{"compound": "Ba2CdO3", "space_group": "Pnma, No. 62", "method": "DFT (PBEsol)", "formation energy per atom [eV/atom]": -2.17}
{"compound": "Fe7Ni3", "space_group": "C2/m, No. 12", "method": "MACE-MPA-0 (machine-learned potential)", "remark": "without LO-TO splitting", "highest-frequency Γ mode without LO–TO splitting [1/cm]": 222}
{"compound": "Sc4BiSe3", "space_group": "Pmmm, No. 47", "method": "optB88-vdW", "remark": "doubtful: it includes the strain energy of another functional's geometry", "formation energy per atom [eV/atom]": -1.45}
{"compound": "SrAg2Al3", "space_group": "P6/mmm, No. 191", "method": "r2SCAN meta-GGA", "electronic density of states near the Fermi level (within about 0.2 eV) [states/eV per atom]": 0.250, "G_VRH [GPa]": 50.25, "VRH Young's modulus [GPa]": 123.5, "C11 [GPa]": 132.7, "C12 [GPa]": 40.71, "C13 [GPa]": 44.78}
{"compound": "Zr8Ir5RhMn2", "space_group": "Cm, No. 8", "method": "DFT (PBEsol)", "avg. NN distance at the Mn site (11 neighbors) [Å]": 2.853}
{"compound": "RbLiZnTe2", "space_group": "I-4m2, No. 119", "method": "r2SCAN meta-GGA", "formation energy per atom [eV/atom]": -1.02}
{"compound": "Ru2Si3", "space_group": "P-3m1", "method": "PET-OMAD-S (machine-learned potential)", "formation energy per atom [eV/atom]": -0.50}
{"compound": "LN-type ZnSnO3", "system": "+1.2% strain applied along the [1-100] axis", "method": "DFT (PBEsol)", "volume per atom [Å³ per atom]": 11.4}